Formula & Space group & System & Functional & ΔE_F* (r2SCAN) [eV] \\
\hline
B11 TiAu(001) slab & P4/nmm, tetragonal & slab: large & r²SCAN & -1.03 \\
ZrMn$_2$Fe$_4$Sn$_6$(001) slab & Cmmm, orthorhombic & slab: large & r²SCAN & -1.06 \\
FeAuB(001) slab & Cmcm, orthorhombic & slab: large & r²SCAN & -1.10 \\
PdTa$_4$S$_8$(0001) slab & P6$_3$/mmc, hexagonal & slab: large & r²SCAN & 0.68 \\
CuTiRuO$_6$(010) slab & Cmmm, orthorhombic & slab: large & r²SCAN & 1.75 \\
Pt$_2$Nb$_4$N$_3$(0001) slab & P-3m1, trigonal & slab: large & r²SCAN & 0.22 \\
Fe$_3$Au$_2$Al$_2$(001) slab & I4/mmm, tetragonal & slab: large & r²SCAN & 0.50 \\
Ti$_3$Au$_4$C$_2$(0001) slab & P-3m1, trigonal & slab: large & r²SCAN & 0.73 \\